First-principles data

When CdHgSe2 in R3m (-1% biaxial strain in the (0001) plane) is calculated with DFT (r2SCAN), the cell volume per atom is 29.0 Å3/atom.

When cubic AgCu$_{2}$Sn in F$\bar{4}$3m is calculated with DFT (r2SCAN), the cell volume per atom is 15.8 Å3/atom.

We ran DFT-PBE on hexagonal ordered Ti$_{0.5}$Zr$_{0.5}$N in P$\bar{6}$m2 and found that its cell volume per atom is 10.9 Å3/atom.

When trigonal InBNP in P3m1 is calculated with DFT (LDA), the cell volume per atom is 14.4 Å3/atom.

We ran DFT-PBE on tetragonal NbAsO$_{5}$ in P4/nmm (uniaxial strain ε = +1% along [110]) and found that its cell volume per atom is 13.6 Å3/atom.

When hexagonal Cu$_{3}$PAs in P$\bar{6}$m2 (P = 4 GPa) is calculated with DFT-PBE, the cell volume per atom is 17.1 Å3/atom.

When tetragonal NbNi$_{9}$Al$_{2}$ in P4/mmm (uniaxial strain ε = -0.75% along [100]) is calculated with PET-MAD-S 1.6 (machine-learned potential), the cell volume per atom is 11.3 Å3/atom.

When trigonal MoHfP$_{2}$ in P$\bar{3}$m1 (uniaxial strain ε = +1.2% along [11$\bar{2}$0]) is calculated with PET-OMat-S (machine-learned potential), the cell volume per atom is 16.2 Å3/atom.

We ran GFN1-xTB (tight binding) on monoclinic SnGeSi$_{4}$N$_{8}$ in Pm and found that its cell volume per atom is 11.8 Å3/atom.

When TiSnS2Se2 in P3m1 (-3% biaxial strain in the (0001) plane) is calculated with MACE-MPA-0+D3(BJ) (machine-learned potential), the cell volume per atom is 21.2 Å3/atom.

We ran DFT-PBEsol on orthorhombic PdNi in Pmmn and found that its cell volume per atom is 12.6 Å3/atom.

We ran PET-OMAD-S (machine-learned potential) on rhombohedral Li$_{2}$GeMoO$_{6}$ in R$\bar{3}$ (P = 4 GPa) and found that its cell volume per atom is 9.3 Å3/atom.